| crystal | space group | functional | remark | result |
|---|---|---|---|---|
| Li6TcO6 | P-1 | r2SCAN | - | magnetic moment per atom 0.08 μ_B/atom |
| Cu4MnTiZn2 | P4/mmm, #123 | r2SCAN | - | unscreened plasma frequency 3.64 eV; Fermi-surface rms average of v_F 3.73 ×10⁵ m/s; interconnect figure of merit ρλ 16.2 ×10⁻¹⁶ Ω m²; ħω_p,min 2.55 eV; ω_p,max 4.07 eV; resistivity × MFP along the best axis 13.7 ×10⁻¹⁶ Ω m² |
| HfZrSi2 | Pmc21 | r2SCAN | - | CIELAB lightness L* 75; redness (a*) 2; CIELAB b* 5; C* (CIELAB color) 6 |
| C2PSeTi4 | P-6m2, #187 | r2SCAN | metallic, and in good metals electrons carry most of the heat | electronic thermal conductivity from the Wiedemann–Franz law at 300 K 25 W/(m K); Pugh's ductility index (B/G) 1.37; longitudinal sound velocity v_L 8.36 km s⁻¹; transverse sound velocity 5.08 km s⁻¹; average sound velocity 5.62 km s⁻¹; characteristic Debye temperature Θ 711 K; theoretical minimum κ_L 1.9 W/(m K) |
| NS5Zr4 | C2/m, #12 | r2SCAN | - | rigidity modulus 57.9 GPa; elastic modulus 141 GPa; negative ratio of transverse to axial strain 0.22; mass density 4.69 g/cc; hydrostatic bulk modulus 81.1 GPa; universal elastic anisotropy index 0.40 |
| ScAuAl4Ge2 | R-3m | r2SCAN | - | absolute value of eQV_zz/h at the germanium nucleus 9.12 MHz; maximum germanium nuclear quadrupole resonance (NQR) frequency 1.52 MHz |
| La6NOSi2 | Fm-3m, #225 | r2SCAN | - | ΔE_f -1.23 eV/atom |
| Na5CmO5 | C2/m | r2SCAN | - | Cm local moment m_Cm 5.10 Bohr magnetons |